Simulation summary

- WMoS2Te2, two-dimensional (2D) nanosheet, isotropic in-plane strain of +3%: HSE06@PBE electron affinity 3.9 eV
- orthorhombic PdSn, (010) in-plane biaxial strain of +1%, no out-of-plane cell relaxation: DFT (PBEsol) density of states within about 0.2 eV of the Fermi level 0.245 states/eV per atom, energy relative to the unstrained cell 2.810 meV/atom, mean in-plane stress, positive in tension 2.272 GPa
- stannic oxide (SnO2) (Pbcn, no. 60), at the lattice parameters of TiO2: DFT (PBEsol) mean electron effective mass 0.25 m_e; vs measured: unstrained SnO2 (P42/mnm): electron mass = 0.3 m_e (density-of-states)
- Li3Al2Bi2 (C2/m, no. 12), under biaxial strain of -1.6% in the (100) plane: DFT (PBEsol) calculated band gap 0.0 eV
- Nb2WO6 (P42/mnm): PET-OMat-S (machine-learned potential) bulk modulus 229 GPa
- ordered Mg0.6Zn0.4O (R-3m, no. 166): r2SCAN meta-GGA hole mass (harmonic mean over directions) 1.143 m_e
- Ga4N2PAs (P3m1, no. 156), +2.25% [0001] uniaxial strain, lateral dimensions fixed: MACE-MPA-0 (machine-learned potential) energy relative to the unstrained cell 4.175 meV/atom, uniaxial stress, positive in tension 3.456 GPa
- NbV3Se8 (C2/m, no. 12): r2SCAN meta-GGA volume 20 Å³/atom
- BST50 (BaSrTi2O6) (Fm-3m, no. 225), +0.75% uniaxial deformation along [111]: PET-OMat-S (machine-learned potential) energy relative to the unstrained cell 0.623 meV/atom, uniaxial stress, positive in tension 2.071 GPa
- VNbSe4 (P21/c, no. 14): DFT (PBEsol) volume 20 Å³/atom
- Pt3PdGeSi3 (Pm), -1% biaxial strain in the (100) plane: PET-OMAD-S (machine-learned potential) volume 15 Å³/atom
- cubic SRO (Pm-3m, no. 221): DFT-LDA (remark: doubtful) density of states within about 0.2 eV of the Fermi level 0.835 states/eV per atom
- GaSc3N4 (P-43m), on the lattice of GaY3N4: DFT (PBE) calculated band gap 1.4 eV
- PdFe (Pm-3m, no. 221): DFT (PBE) (remark: not the ground state) volume 14 Å³/atom
- Ba2ZrTiO6 (P4/mmm), +4.5% uniaxial strain along [001], other dimensions held: DFT (PBEsol) (remark: doubtful) mean electron effective mass 0.66 m_e
- silicon dioxide (SiO2) (I41/amd, no. 141): r2SCAN meta-GGA formation energy -2.8 eV/atom; vs measured: SiO2 (alpha, P3121): formation enthalpy = -910.94 kJ/mol (298 K)